PBEsol+DMFT predicts that tetragonal CrWPt10 in I4/mmm, tetragonal has a maximum long-time d-shell magnetic moment in the paramagnetic phase of 1.172 μ_B, a highest instantaneous on-site magnetic moment of the d electrons of 2.311 μ_B and a m*/m_band of 1.258.
PBEsol+DMFT gives trigonal Ba3FeBi2O9 in P-3m1, trigonal (+6.75% [11-20]/[1-100] shear strain) a maximum long-time d-shell magnetic moment in the paramagnetic phase of 4.436 μ_B and a highest instantaneous on-site magnetic moment of the d electrons of 4.503 μ_B.
PBEsol+DMFT predicts that tetragonal TiSn2 in I4/mcm, tetragonal has a maximum long-time d-shell magnetic moment in the paramagnetic phase of 0.236 μ_B, a highest instantaneous on-site magnetic moment of the d electrons of 1.673 μ_B and a m*/m_band of 1.198.
PBEsol+DMFT predicts that orthorhombic TaVPt6 in Cmmm, orthorhombic (biaxially strained by +2.4% in the (001) plane, cell otherwise fixed) has a maximum long-time d-shell magnetic moment in the paramagnetic phase of 0.837 μ_B, a highest instantaneous on-site magnetic moment of the d electrons of 2.061 μ_B and a m*/m_band of 1.413.
PBEsol+DMFT predicts that trigonal Hf2ZrNbN4 in P3m1, trigonal has a maximum long-time d-shell magnetic moment in the paramagnetic phase of 0.054 μ_B, a highest instantaneous on-site magnetic moment of the d electrons of 1.580 μ_B and a m*/m_band of 1.016.
PBEsol+DMFT predicts that WNi2 in Immm has a maximum long-time d-shell magnetic moment in the paramagnetic phase of 0.049 μ_B, a highest instantaneous on-site magnetic moment of the d electrons of 1.046 μ_B and a m*/m_band of 1.202.
PBEsol+DMFT predicts that VSi2 in Fddd (-1.5% biaxial strain in the (100) plane) has a maximum long-time d-shell magnetic moment in the paramagnetic phase of 0.166 μ_B, a highest instantaneous on-site magnetic moment of the d electrons of 1.823 μ_B and a m*/m_band of 1.194.
PBEsol+DMFT gives NbIr3 in Pm-3m (at 2 GPa) a maximum long-time d-shell magnetic moment in the paramagnetic phase of 0.000 μ_B, a highest instantaneous on-site magnetic moment of the d electrons of 1.690 μ_B and a m*/m_band of 1.011.
PBEsol+DMFT gives epsilon-Co3N a maximum long-time d-shell magnetic moment in the paramagnetic phase of 0.517 μ_B, a highest instantaneous on-site magnetic moment of the d electrons of 1.554 μ_B and a m*/m_band of 2.064.
PBEsol+DMFT predicts that eta-Mn3N2 (biaxially strained by +3% in the (001) plane, cell otherwise fixed) has a maximum long-time d-shell magnetic moment in the paramagnetic phase of 4.391 μ_B and a highest instantaneous on-site magnetic moment of the d electrons of 4.467 μ_B.
PBEsol+DMFT predicts that trigonal Mo2C in P-3m1, trigonal has a maximum long-time d-shell magnetic moment in the paramagnetic phase of 0.078 μ_B, a highest instantaneous on-site magnetic moment of the d electrons of 1.748 μ_B and a m*/m_band of 1.103.
PBEsol+DMFT predicts that D022-type Ni3Al has a maximum long-time d-shell magnetic moment in the paramagnetic phase of 0.202 μ_B, a highest instantaneous on-site magnetic moment of the d electrons of 1.009 μ_B and a m*/m_band of 1.637.